Simulation summary

Crystal, Symmetry, Method, Remark, ΔEf [eV atom⁻¹]
MgSc3Ir2, P4/mmm, mBEEF, doubtful: it includes the strain energy of another functional's geometry, -0.73
Y5Ag, P4/mmm, SevenNet-0 (machine-learned potential), -, -0.13
CrCo₄Ga₃, "P4/mmm, #123", MACE-MPA-0 (machine-learned potential), -, -0.18
SrSn₂Se₃, "Pmc2₁, #26", r²SCAN+SOC, doubtful: it includes the strain energy of another functional's geometry, -0.98